Simulation summary

Within r2SCAN, Si: the Si(001) surface with 1 Br, 1 Cl and 2 H added, structure 71cc8a is found to have an energy change from the start of -2.51 eV. SiC: 4H-SiC with 2 Al and 1 C added, and 3 Si removed, in charge state −2, structure 9aaa5b was studied in PBEsol, where its energy change from the start equals 0.01 eV. SiO2: α-quartz with 1 B added, and 1 O and 1 Si removed, in charge state −1, structure 38d4db was studied in PBEsol, where its energy change from the start equals -4.01 eV. Within r2SCAN, HfO2: monoclinic HfO2 with 1 Al and 1 N added, and 1 Hf and 2 O removed, in charge state −2, structure 78f0c5 is found to have an energy change from the start of -0.24 eV. MoS2: monolayer MoS2 with 1 Mo, 1 N and 2 O added, and 2 S removed, structure b62da7 was studied in PBEsol, where its energy change from the start equals 0.65 eV.